[HSE06 on r2SCAN geometries] amorphous Ga2O3, O atom (bonded to 3 Ga; 3.83 Å from the defect) at interstitial H (charge +1; as a hydroxyl; nearest metals Ga at 2.5 Å, Ga at 2.6 Å, Ga at 2.9 Å, Ga at 3.0 Å and Ga at 3.3 Å) (remark: such values missed their lab check; a learned potential made the glass): quadrupole coupling C_Q of ¹⁷O = 4.40 MHz
[HSE06] wurtzite GaN with B on 25% of the cation sites, stress-free, one quasi-random Ga36B12N48 cell (remark: not checked against measurements): electromechanical coupling kt² = 0.0 %
[r2SCAN+rVV10 with HSE06 band edges] alpha-arsenic triselenide, point defect Na_As, 4e Wyckoff site, 3 Se neighbours, mean distance 2.42 Å: transition level above valence band (0/-2) = 1.20 eV, transition level below conduction band (0/-2) = 0.80 eV
[r2SCAN+rVV10] wurtzite GaN with 4.17% Yb on the cation sublattice, zero stress, one Ga₄₆Yb₂N₄₈ special quasirandom structure (SQS): mean Bader charge of Ga = 1.66 e, mean Bader charge of Yb = 1.94 e, mean Bader charge of N = -1.67 e